Computed values

When gaseous Ir(MeCp)(chd) (name: (1,3-cyclohexadiene)(methylcyclopentadienyl)iridium) is calculated with G0W0@ωB97X-D3(BJ)//ωB97X-D3(BJ) (remark: not checked against measurements), the electron binding energy of occupied level 7, numbered downward from the highest with degenerate levels taken together is 11.6 eV, the electron binding energy of occupied level 8, numbered downward from the highest with degenerate levels taken together is 12.3 eV, the electron binding energy of occupied level 9, numbered downward from the highest with degenerate levels taken together is 12.6 eV, the electron binding energy of occupied level 10, numbered downward from the highest with degenerate levels taken together is 12.9 eV, the electron binding energy of occupied level 11, numbered downward from the highest with degenerate levels taken together is 13.3 eV and the electron binding energy of occupied level 12, numbered downward from the highest with degenerate levels taken together is 13.4 eV.

We ran LC-ωPBE-D3(BJ)/SMD//B3LYP-D4 on Si-Si bond scission by HF2⁻(aq) in Si(OSiH3)(SiH3)2-SiH3 (a molecular model of Si under native oxide) (3 additional explicit water molecules, 1 M etchant, associative mechanism) (remark: this method missed its lab check; in ωB97M-V/SMD it lies below a neighboring minimum, so is no barrier from that side) and found that its free energy of the second transition state (Si–Si bond breaking) with respect to the isolated reactants at 25 °C is 91.6 kJ/mol and its G_rel of the 3rd TS (2 H transfers, T = 25 °C, separated reactants as reference) is 92.8 kJ/mol.

When an In atom (bonded to 5 O; 3.96 Å from the defect) at interstitial H (charge -1; as H on metal; nearest metals Zn at 1.6 Å, Zn at 2.4 Å, In at 2.7 Å, In at 3.3 Å and In at 3.4 Å) in amorphous In-Zn oxide (In:Zn = 2:1) is calculated with r²SCAN (remark: not checked against measurements; a learned potential made the glass; usually not the lowest form at this charge; without the cell's charged background, about 0.2 eV higher per unit of positive charge; with the core hole its sign may differ), the initial-state chemical shift of the In 1s binding energy from its mean in the defect-free film is 0.01 eV and the initial-state chemical shift of the In 1s XPS binding energy from the same atom's defect-free value is -0.10 eV.

When AlH(CH3)2/Al3Ti(110) (Al termination, CH3 precoverage 8.6 nm⁻²) (slab area 1.4 × 10⁻¹⁴ cm² per cell) is calculated with rev-vdW-DF2 (remark: this method missed its lab check on clean surfaces; an adsorbed state may be short-lived; the layer has a lower arrangement that the search missed; the layer is metastable; it binds differently on the clean surface), the adsorption energy relative to that on the clean surface (positive = destabilized) is 0.97 eV.

We ran LAK on r²SCAN geometries on an O atom (bonded to 3 In; to 4 In without the defect; 2.93 Å from the defect) at interstitial H (charge -1; as a hydroxyl; nearest metals Zn at 2.2 Å, In at 2.4 Å, In at 2.5 Å, In at 2.7 Å and In at 3.1 Å) in In-Zn-O in the amorphous phase (In:Zn at. ratio 5:1) (remark: such values missed their lab check; a learned potential made the glass; the structure isn't a minimum in HSE06; it may ionize in a larger cell; metals trap two of the electrons, and in HSE06 such forms are almost never as stable as charge +1; includes a lasting rearrangement of the glass) and found that its C_Q (e²qQ/h) of ¹⁷O is 2.80 MHz.

When the nearest metal to an H on metal at an O vacancy holding one H (charge +1) in a-In–Ga–Zn–O with cation ratio In:Ga:Zn = 10:1:1 is calculated with r²SCAN ΔSCF (remark: not checked against measurements; a learned potential made the glass; without the cell's charged background, about 0.2 eV higher per unit of positive charge), the ΔEB(In 3d) relative to the In average in the defect-free film (mean of 15 sites where the atom is In) is 0.35 eV, the lowest In 3d binding energy shift among 15 In sites with respect to the In average in the defect-free film is 0.13 eV, the In 3d chemical shift with respect to the average In 3d binding energy in the defect-free film, highest of 15 sites where that atom is indium is 0.64 eV and the chemical shift of the In 3d binding energy with respect to its average in the defect-free film, averaged over the 10 In atoms bound to 4 O and 1 H is 0.30 eV.

When polar orthorhombic HfO2 (space group Pca2_1) with 12.5% of the cations replaced by Y and 6.25% by W (unstressed, a single quasi-random Hf26Y4W2O64 supercell, uniform P reversal in which polar and spacer layers trade places) is calculated with PBEsol (remark: the same calculation in r2SCAN+rVV10 missed its lab check; another path to the same state is lower; real films switch at far lower fields), the homogeneous-switching coercive field from the path's steepest slope, forward is 12.3 MV/cm and the Ec (intrinsic, max. path slope, backward) is 12.3 MV/cm.

When the reaction O-H* + O-GeH3* → (O)2GeH2* + H2 (later ligand exchange; following O-H* + Ge2H6 → O-GeH3* + GeH4; the grafted Ge is bonded to one O of the surface; GeH3 = germyl) on non-crystalline SiO2 with 4.1 surface OH per nm² (slab model with a 1.45 nm² lateral cell) is calculated with ωB97M-V//r²SCAN+rVV10 (remark: r2SCAN+rVV10 missed its lab check on barriers; may be largely strain; one patch of a glass that a learned potential made), the energy barrier is 2.20 eV and the energy barrier of the reverse surface reaction, from adsorbed products is 1.75 eV.